[DFT-HSE06] MgSn3 (Pm-3m, #221): DOS within ~0.2 eV of EF = 0.439 states/eV per atom
[optB88-vdW] Ru7Co (Fm-3m), +0.8% biaxial strain in the (001) plane: DOS within ~0.2 eV of EF = 1.078 states/eV per atom
[vdW-DF-cx] MnAs2Se2 (P-3m1, #164): DOS within ~0.2 eV of EF = 0.481 states/eV per atom, maximum site-projected spin moment = 2.513 μB
[DFT-PBEsol] CrCoPt2 (P4/mmm, #123) (remark: doubtful): DOS within ~0.2 eV of EF = 0.977 states/eV per atom, mean Fermi speed = 3.037 10⁵ m/s, spin polarization near the Fermi level = 88.24 %, maximum site-projected spin moment = 2.575 μB
[DFT (LDA)] theta-TaN (P-6m2, #187), (10-10) biaxial strain, ε∥ = -3.6%, ε⊥ = 0: DOS within ~0.2 eV of EF = 0.056 states/eV per atom, E(ε) − E(0) = 90.42 meV/atom, mean in-plane normal stress in the tension-positive convention = -41.89 GPa
[r²SCAN+rVV10] SrNi3O4 (Cmmm, #65), fixed SrCu3O4 cell: DOS within ~0.2 eV of EF = 0.464 states/eV per atom, spin polarization near the Fermi level = -98.76 %, maximum site-projected spin moment = 1.221 μB
[WC] CaSc2FeO6 (R-3, #148): DOS within ~0.2 eV of EF = 0.575 states/eV per atom, spin polarization near the Fermi level = -100 %, maximum site-projected spin moment = 1.706 μB
[DFT-PBEsol] Y2CoMnO6 (R-3): DOS within ~0.2 eV of EF = 0.198 states/eV per atom, spin polarization near the Fermi level = 92.44 %, maximum site-projected spin moment = 2.778 μB
[DFT (LDA)] Cd6Rh2Pt (P-3m1, #164): DOS within ~0.2 eV of EF = 0.408 states/eV per atom
[DFT-HSE06] Y4Au3Zn (P4/mmm): DOS within ~0.2 eV of EF = 0.460 states/eV per atom
[DFT (LDA)] CeTi2B2 (I4/mmm): DOS within ~0.2 eV of EF = 1.290 states/eV per atom
[DFT-r2SCAN] TiRuCu (I4mm, #107): DOS within ~0.2 eV of EF = 0.851 states/eV per atom, mean Fermi speed = 2.502 10⁵ m/s, Hill-averaged shear modulus GH = 68.66 GPa, aggregate Young's modulus Y (VRH) = 183.8 GPa, C11 = 278.0 GPa, C12 = 163.5 GPa
[TPSS] Sc2BiSe (Pmmn): DOS within ~0.2 eV of EF = 0.486 states/eV per atom
[LAK] AuBiF6 (Fm-3m, #225): DOS within ~0.2 eV of EF = 0.468 states/eV per atom
[DFT-HSE06] TiCo2IrSi5 (P3m1, #156), -0.5% (0001) biaxial strain: DOS within ~0.2 eV of EF = 0.341 states/eV per atom
[DFT-PBEsol] BaFeGeO6 (P312, #149): DOS within ~0.2 eV of EF = 0.434 states/eV per atom, spin polarization near the Fermi level = 76.91 %, maximum site-projected spin moment = 1.726 μB